HSE06 hybrid DFT gives a (110) slab of Ag<sub>4</sub>Zr (film thickness ~14 Å, {210}-oriented with respect to the parent cubic axes, Au in place of the outermost Ag) a computed energy gap of 0.00 eV.

HSE06 hybrid DFT gives InAu<sub>2</sub>La<sub>3</sub>Mg<sub>3</sub> (10-10) (P-62m) (13.1 Å thick film) a computed energy gap of 0.00 eV.

HSE06 hybrid DFT predicts that AlInO<sub>3</sub> (R3c) has a computed energy gap of 4.21 eV.

HSE06 hybrid DFT predicts that the (10-10) surface of FePt5 (P-62m) (8.2 Å film) has a computed energy gap of 0.00 eV.